Simulation summary

Compound  System  Theory  Remark  U_eff [eV]
O interstitial defect in a low-density amorphous InGaZnO4 network (4.75 g cm⁻³)  peroxide site, distances for charge 0: r(In–O_a) = 2.17, 2.25 Å, r(Zn–O_b) = 2.09 Å, r(In–O_b) = 2.16 Å  DFT-HSE06  a learned potential made the glass; not checked against measurements, and a related check on crystals missed; a single hole may be bound too weakly; one site in one model; includes a lasting rearrangement of the glass  -1.03